Calculated properties

## WNbS2Se2 in Pmm2, no. 25
r2SCAN+rVV10 results
remark: doubtful
average DOS within approximately ±0.4 eV of the Fermi level: 0.414 states/eV per atom

## lithium arsenide (Li3As) in P6/mmm, no. 191, (11-20)-oriented surface, 11.3 Å slab
PBE+D3(BJ) results
E_surf: 0.78 J/m²

## ThHfSi2O8 in I-4m2, no. 119
r²SCAN results
a-axis lattice constant: 6.889 Å
lattice parameter c: 6.127 Å
crystal density: 6.792 g cm⁻³
mean NN distance: 1.737 Å
min. internuclear distance: 1.625 Å

## B6N3SbP2 in P31m, no. 157
r2SCAN+SOC results
remark: doubtful: the cell and its end members may not have kept one structure
ΔH_mix relative to B2NP (P3m1) and B2NSb (P3m1): 45.92 meV/atom

## α-quartz germania, (0001)-oriented surface, 7.6 Å slab
PBEsol results
valence band maximum below the vacuum level: 8.24 eV

## MoSSe in P-3m1, no. 164, ultrathin sheet, 1L
optB88-vdW results
remark: doubtful
valence band maximum below the vacuum level: 5.44 eV

## Cd2AsBr in R3m, no. 160, ultrathin sheet, 1L
HSE06 results
remark: doubtful
valence band maximum below the vacuum level: 4.87 eV

## Ge2SSe in Pmc2_1, no. 26, ultrathin sheet, 3 monolayers
rev-vdW-DF2 results
remark: doubtful
conduction band minimum below the vacuum level: 3.98 eV

## La2BiO2 in I4/mmm, (101) surface, 3.9 Å film
r²SCAN results
work function Φ: 3.13 eV

## Al3GaO6 in R3, no. 146, erbium atom occupying an aluminum lattice site (site 3 of 3), site fraction 1/12
PBEsol results
total spin moment ms of the cell: 3 μB
highest spin moment of any atom: 2.875 μB

## Zn4TeS3 in P-43m, no. 215, iodine atom occupying a tellurium lattice site, site fraction 1/4
PBEsol results
remark: doubtful: it includes the strain energy of another functional's geometry
substitution energy E_sub: 0.81 eV

## Cs2ZrI6 in Fm-3m, (111) surface, 6.7 Å film
SCAN results
conduction band minimum below the vacuum level: 3.64 eV